Simulation summary

Q: What does DFT (PBE) give for a (010)-oriented surface of orthorhombic CoAc (space group Cmcm, #63) (without spin polarization)?
A: The work function φ is 2.3 eV.

Task: estimate the r2SCAN meta-GGA result for the (110) surface of MgPtAs (space group F-43m).
Answer: work function φ 4.2 eV

Task: estimate the r2SCAN+rVV10 result for the (001) surface of KTh4Ni4 (space group Pmmn) (no spin).
Answer: work function φ 2.4 eV

Q: What does DFT (PBE) give for a (121)-oriented surface of orthorhombic Ag2La (space group Imma, #74)?
A: The work function φ is 3.3 eV.

Q: What does r2SCAN+rVV10 give for a (010)-oriented surface of orthorhombic NiTh (space group Cmcm, #63)?
A: The work function φ is 2.8 eV.

Task: estimate the r2SCAN+rVV10 result for the (10-10) surface of La3TiSb5 (space group P63/mcm).
Answer: work function φ 3.3 eV

Task: estimate the r2SCAN meta-GGA result for a (11-2)-oriented surface of monoclinic ThAcB2C2 (space group C2/m, #12).
Answer: work function φ 2.4 eV

Task: estimate the r2SCAN meta-GGA result for a (310)-oriented surface of cubic AlOs (space group Pm-3m, #221).
Answer: work function φ 4.4 eV

Task: estimate the r2SCAN meta-GGA result for a (110)-oriented surface of cubic Au2LuCa (space group Fm-3m, #225).
Answer: work function φ 3.2 eV

Task: estimate the r2SCAN meta-GGA result for a (001)-oriented surface of tetragonal SnPt5P (space group P4/mmm, #123).
Answer: work function φ 5.7 eV

Task: estimate the DFT (PBE) result for a (111)-oriented surface of cubic TaPa3 (space group Pm-3m, #221).
Answer: work function φ 3.5 eV

Q: What does r2SCAN+rVV10 give for a (10-17)-oriented surface of rhombohedral Ba3Si4H2 (space group R-3m, #166)?
A: The work function φ is 2.9 eV.

Q: What does DFT (PBE) give for a (001)-oriented surface of tetragonal Sn4OsCs (space group I4/mcm, #140)?
A: The work function φ is 1.2 eV.

Q: What does r2SCAN meta-GGA give for a (101)-oriented surface of ThCr2Si2-type Pd2BaAs2 (space group I4/mmm, #139)?
A: The work function φ is 4.4 eV.

Q: What does r2SCAN meta-GGA give for a (101)-oriented surface of tetragonal Pt2AcSi2 (space group P4/nmm, #129)?
A: The work function φ is 2.8 eV.

Q: What does DFT (PBE) give for a (100)-oriented surface of cubic AuLa (space group Fm-3m, #225)?
A: The work function φ is 3.1 eV.

Task: estimate the r2SCAN+rVV10 result for a (10-11)-oriented surface of trigonal Th3Yb2 (space group P-3m1, #164).
Answer: work function φ 3.3 eV